Relaxed structures from a DFT study of the step aniline → NHPh* + H* (aniline dissociates at a bond to H) on bare W(110)

They can include metastable forms, forms that only their symmetry keeps from distorting, and reference structures, such as a clean host or a free molecule. Many lattices were held, and may come from another functional. Learned potentials proposed many of the starting structures, and made any amorphous part.

A slab (6 C, 7 H, 1 N and 64 W atoms), relaxed in r2SCAN+rVV10 with the first 32 atoms held:
78
Lattice="10.9511 0 0 -3.6504 10.3248 0 0 0 19" pbc="T T F"
W 0.913 1.291 4.75
W 3.65 1.291 4.75
W 6.388 1.291 4.75
W 9.126 1.291 4.75
W 0 3.872 4.75
W 2.738 3.872 4.75
W 5.476 3.872 4.75
W 8.213 3.872 4.75
W -0.913 6.453 4.75
W 1.825 6.453 4.75
W 4.563 6.453 4.75
W 7.301 6.453 4.75
W -1.825 9.034 4.75
W 0.913 9.034 4.75
W 3.65 9.034 4.75
W 6.388 9.034 4.75
W 0 0 6.985
W 2.738 0 6.985
W 5.476 0 6.985
W 8.213 0 6.985
W -0.913 2.581 6.985
W 1.825 2.581 6.985
W 4.563 2.581 6.985
W 7.301 2.581 6.985
W -1.825 5.162 6.985
W 0.913 5.162 6.985
W 3.65 5.162 6.985
W 6.388 5.162 6.985
W -2.738 7.744 6.985
W 0 7.744 6.985
W 2.738 7.744 6.985
W 5.476 7.744 6.985
W 0.92 1.288 9.227
W 3.656 1.277 9.213
W 6.389 1.296 9.219
W 9.119 1.299 9.225
W 2.709 3.849 9.181
W -0.02 3.86 9.196
W 5.47 3.878 9.231
W 8.192 3.887 9.232
W -0.907 6.448 9.224
W 1.82 6.443 9.196
W 4.574 6.477 9.225
W 7.289 6.468 9.231
W -1.808 9.027 9.223
W 0.936 9.015 9.236
W 3.675 9.04 9.211
W 6.409 9.059 9.198
W 1.827 2.558 11.334
W 10.014 2.594 11.346
W 3.601 5.057 11.334
W 4.569 10.32 11.345
W 0.005 0 11.357
W 5.502 0.013 11.355
W 4.566 2.54 11.385
W 7.297 2.615 11.395
W 0.876 5.136 11.427
W 9.103 5.192 11.364
W -2.702 7.758 11.352
W 0.035 7.767 11.413
W 5.495 7.774 11.414
W -0.882 10.317 11.37
W 6.395 5.223 11.502
W 2.742 7.704 11.475
H 6.073 3.508 12.532
N 5.353 6.546 13.132
C 3.927 6.319 13.311
C 2.14 4.595 13.503
C 3.562 4.92 13.503
C 1.555 7.013 13.515
C 1.136 5.608 13.618
C 2.966 7.383 13.624
H 1.883 3.589 13.849
H 0.846 7.738 13.929
H 4.258 4.272 14.03
H 5.87 6.74 13.987
H 0.225 5.382 14.163
H 3.272 8.259 14.186

A slab (6 C, 7 H, 1 N and 64 W atoms), relaxed in rev-vdW-DF2 with the first 32 atoms held:
78
Lattice="10.9511 0 0 -3.6504 10.3248 0 0 0 19" pbc="T T F"
W 0.913 1.291 4.75
W 3.65 1.291 4.75
W 6.388 1.291 4.75
W 9.126 1.291 4.75
W 0 3.872 4.75
W 2.738 3.872 4.75
W 5.476 3.872 4.75
W 8.213 3.872 4.75
W -0.913 6.453 4.75
W 1.825 6.453 4.75
W 4.563 6.453 4.75
W 7.301 6.453 4.75
W -1.825 9.034 4.75
W 0.913 9.034 4.75
W 3.65 9.034 4.75
W 6.388 9.034 4.75
W 0 0 6.985
W 2.738 0 6.985
W 5.476 0 6.985
W 8.213 0 6.985
W -0.913 2.581 6.985
W 1.825 2.581 6.985
W 4.563 2.581 6.985
W 7.301 2.581 6.985
W -1.825 5.162 6.985
W 0.913 5.162 6.985
W 3.65 5.162 6.985
W 6.388 5.162 6.985
W -2.738 7.744 6.985
W 0 7.744 6.985
W 2.738 7.744 6.985
W 5.476 7.744 6.985
W 0.921 1.287 9.236
W 3.656 1.278 9.221
W 6.39 1.295 9.228
W 9.12 1.3 9.234
W 2.71 3.85 9.189
W -0.018 3.861 9.206
W 5.47 3.88 9.241
W 8.192 3.888 9.243
W -0.908 6.446 9.234
W 1.819 6.443 9.206
W 4.572 6.477 9.234
W 7.288 6.467 9.239
W -1.806 9.025 9.234
W 0.936 9.016 9.246
W 3.673 9.039 9.22
W 6.408 9.059 9.206
W 0.007 0.002 11.382
W 5.505 0.014 11.376
W 8.222 -0.001 11.371
W 4.556 2.539 11.4
W 1.824 2.553 11.358
W 7.299 2.61 11.416
W 10.014 2.59 11.372
W 0.881 5.134 11.442
W 3.6 5.064 11.355
W 9.103 5.191 11.386
W -2.699 7.759 11.375
W 0.039 7.766 11.436
W 5.496 7.777 11.424
W -0.883 10.315 11.394
W 6.39 5.22 11.525
W 2.743 7.707 11.49
H 6.082 3.507 12.575
N 5.372 6.537 13.152
C 3.941 6.324 13.347
C 3.55 4.93 13.544
C 2.119 4.632 13.567
C 1.576 7.069 13.568
C 1.133 5.667 13.657
C 2.997 7.408 13.657
H 1.839 3.628 13.919
H 5.902 6.737 14.01
H 0.881 7.813 13.992
H 4.248 4.26 14.059
H 0.197 5.455 14.181
H 3.33 8.298 14.197

A slab (6 C, 7 H, 1 N and 64 W atoms), relaxed in PBEsol with the first 32 atoms held:
78
Lattice="10.9511 0 0 -3.6504 10.3248 0 0 0 19" pbc="T T F"
W 0.913 1.291 4.75
W 3.65 1.291 4.75
W 6.388 1.291 4.75
W 9.126 1.291 4.75
W 0 3.872 4.75
W 2.738 3.872 4.75
W 5.476 3.872 4.75
W 8.213 3.872 4.75
W -0.913 6.453 4.75
W 1.825 6.453 4.75
W 4.563 6.453 4.75
W 7.301 6.453 4.75
W -1.825 9.034 4.75
W 0.913 9.034 4.75
W 3.65 9.034 4.75
W 6.388 9.034 4.75
W 0 0 6.985
W 2.738 0 6.985
W 5.476 0 6.985
W 8.213 0 6.985
W -0.913 2.581 6.985
W 1.825 2.581 6.985
W 4.563 2.581 6.985
W 7.301 2.581 6.985
W -1.825 5.162 6.985
W 0.913 5.162 6.985
W 3.65 5.162 6.985
W 6.388 5.162 6.985
W -2.738 7.744 6.985
W 0 7.744 6.985
W 2.738 7.744 6.985
W 5.476 7.744 6.985
W 0.92 1.287 9.212
W 3.656 1.276 9.197
W 6.39 1.295 9.203
W 9.119 1.3 9.21
W 2.707 3.846 9.161
W -0.019 3.859 9.179
W 5.469 3.88 9.215
W 8.192 3.889 9.217
W -0.908 6.447 9.21
W 1.819 6.442 9.177
W 4.573 6.479 9.206
W 7.288 6.468 9.215
W -1.805 9.026 9.21
W 0.937 9.015 9.222
W 3.674 9.042 9.194
W 6.41 9.061 9.181
W 0.007 0.001 11.326
W 5.505 0.014 11.325
W 1.826 2.559 11.311
W 10.012 2.591 11.315
W 3.599 5.056 11.302
W 9.1 5.191 11.333
W -2.699 7.76 11.322
W -0.882 10.315 11.34
W 4.57 10.323 11.317
W 4.562 2.537 11.351
W 7.297 2.613 11.36
W 0.876 5.136 11.385
W 2.744 7.699 11.438
W 0.042 7.768 11.386
W 5.494 7.781 11.372
W 6.386 5.226 11.468
H 6.063 3.51 12.488
N 5.356 6.539 13.075
C 3.927 6.321 13.254
C 2.134 4.594 13.417
C 1.549 7.017 13.44
C 3.56 4.919 13.456
C 1.124 5.611 13.551
C 2.964 7.389 13.573
H 1.875 3.577 13.767
H 5.883 6.733 13.935
H 0.832 7.752 13.856
H 4.254 4.269 14.003
H 0.222 5.385 14.128
H 3.268 8.265 14.154
